Crystal & Symmetry & Method & Bulk over shear modulus & Longitudinal sound speed [km/s] & Transverse sound speed [km/s] & Mean sound speed [km/s] & Debye temperature [K] & Minimum lattice thermal conductivity [W/(m K)] \\
\hline
NiAlCr4S8 & F-43m & r²SCAN & 1.94 & 6.52 & 3.60 & 4.02 & 463 & 1.1 \\
As2OS2 & P1 & r2SCAN+rVV10 & 1.50 & 3.17 & 1.88 & 2.08 & 226 & 0.51 \\